LAK + Landauer transport run on S substituting for Al at the Σ5 (310)[001] symmetric tilt grain boundary in θ-CuAl2, 1.1 solute atoms/nm² (remark: the same calculation in r2SCAN missed its lab check on pure metals' clean boundaries; may include another fault beside the boundary; may not be converged) finished: ΔRA relative to the clean boundary = 0.193 fΩ m², RA product = 0.717 fΩ m², mean reflection coefficient for electrons = 39.5 %, Landauer conductance divided by cross-sectional area = 0.5508 ×10¹⁵ S/m²
LAK + Landauer transport run on Ru substituting for Ni at the (011) twin boundary in MnP-type NiSi, 1.51 solute atoms per nm² (remark: the same calculation in r2SCAN missed its lab check on pure metals' clean boundaries; may not be converged) finished: ΔRA relative to the clean boundary = 0.2 fΩ m², RA product = 2.08 fΩ m², mean reflection coefficient for electrons = 53.8 %, Landauer conductance divided by cross-sectional area = 0.2582 ×10¹⁵ S/m²
PBEsol with spin–orbit coupling + Landauer transport run on C at the Σ3(112)[11̄0] symmetric tilt GB in fcc Ir, interstitial solute, N/A = 1.38 nm⁻² (remark: the same calculation in r2SCAN missed its lab check on pure metals' clean boundaries; may not be converged) finished: ΔRA relative to the clean boundary = -0.020 fΩ m², RA product = 0.582 fΩ m², mean reflection coefficient for electrons = 52.5 %, Landauer conductance divided by cross-sectional area = 0.9026 ×10¹⁵ S/m²
PBEsol + Landauer transport run on H solute at the Al Σ5(210)[001] STGB (fcc), interstitial solute, N/A = 1.12 nm⁻² (remark: the same calculation in r2SCAN missed its lab check on pure metals' clean boundaries; may not be converged) finished: ΔRA relative to the clean boundary = 0.012 fΩ m², RA product = 0.398 fΩ m², mean reflection coefficient for electrons = 37.3 %, Landauer conductance divided by cross-sectional area = 0.9369 ×10¹⁵ S/m²